Computed values

compound  space group  method  result
Sr$_{2}$PdO$_{8}$H$_{8}$  P2$_{1}$/c  r2SCAN shifted to the HSE06 gap  long-wavelength index of refraction 1.82; high-frequency dielectric constant 3.30; 589 nm refractive index 1.86; long-wavelength Δn 0.019; 589 nm birefringence 0.021; Abbe no. 25
CoBaO$_{2}$  P3$_{1}$21  r2SCAN+U shifted to the HSE06 gap  long-wavelength index of refraction 1.97; high-frequency dielectric constant 3.90; 589 nm refractive index 2.03; long-wavelength Δn 0.001; 589 nm birefringence 0.002; Abbe no. 21
Sr$_{2}$Fr$_{3}$F$_{7}$  I4/mmm  r2SCAN shifted to the HSE06 gap  long-wavelength index of refraction 1.52; high-frequency dielectric constant 2.32; 589 nm refractive index 1.53; long-wavelength Δn 0.002; 589 nm birefringence 0.002; Abbe no. 80
Zn4AsNCl2  I-4  r2SCAN shifted to the HSE06 gap  long-wavelength index of refraction 2.25; high-frequency dielectric constant 5.08; 589 nm refractive index 2.40; long-wavelength Δn 0.013; 589 nm birefringence 0.001; threshold energy for direct absorption of 1 per micrometer 2.48 eV